First-principles data

[r²SCAN shifted to the HSE06 gap] TaNb3(PO4)6 (R3): refractive index perpendicular to the c axis at 589 nm = 1.65, refractive index along the c axis at 589 nm = 1.19
[r²SCAN+U] CaBiFe2O6 (R3): N(E_F) with SOC = 0.06 per eV per atom